First-principles data

Calculations on rhombohedral K2TaNbO6 [R3m] (under biaxial strain of -1.5% in the (0001) plane) with r²SCAN (remark: doubtful) yield a mh* (harmonic average over directions) of 1.422 m_0.
Calculations on monoclinic SnGeSiSe6 [P2] (under biaxial strain of -0.8% in the (100) plane) with GGA-PBEsol (remark: doubtful) yield a mh* (harmonic average over directions) of 0.193 m_0.
Calculations on cubic strontium zirconium oxide (at 7.5 GPa) with GGA-PBEsol (remark: doubtful) yield a mh* (harmonic average over directions) of 1.176 m_0.
With r²SCAN, we obtain for monoclinic CdAl4O7 [C2/c] (+2.4% strain along [100], no Poisson relaxation) (remark: doubtful) a mh* (harmonic average over directions) of 1.593 m_0.
Calculations on rutile titania (strained +0.75% in shear between [100] and [001]) with GGA-PBEsol yield a mh* (harmonic average over directions) of 2.930 m_0, a strain-induced change in total energy of 0.218 meV/atom and a τ_shear of 0.898 GPa. When unstrained TiO2 (anatase, I41/amd) is measured, the hole mass is 0.8 m_e (298 K).
Calculations on monoclinic ordered Ge0.5Si0.5O2 [C2] (+1.5% (001) biaxial strain, out-of-plane dimension fixed) with LDA (remark: doubtful) yield a mh* (harmonic average over directions) of 3.175 m_0.
Calculations on tetragonal ordered PbSe0.5Te0.5 [P4/mmm] (+1.5% strain along [110], no Poisson relaxation) with GGA-PBE (remark: doubtful: the gap is so narrow that the bands may be inverted) yield a mh* (harmonic average over directions) of 0.121 m_0.
With GGA-PBEsol, we obtain for an isolated sheet of lead monoxide (PbO) (keeping the SnO lattice) (remark: doubtful: it relaxed to a cell whose proportions differ from the given one's by over 8%) a mh* (harmonic average over directions) of 2.488 m_0.